DFT results

We ran DFT (PBEsol) on Pb2Cu2Cr2TeS5 [Pm] and found that its average volume per atom is 20 Å³ per atom.
We ran MACE-MPA-0 (machine-learned potential) on Mg7Tl [P-6m2] and found that its average volume per atom is 23 Å³ per atom.